Calculated properties

Na$_2$TaNbO$_6$ (R3, no. 146), -1.5% (0001) biaxial strain / SevenNet-0+D3(BJ) (machine-learned potential) / atomic volume 11.9 Å³ per atom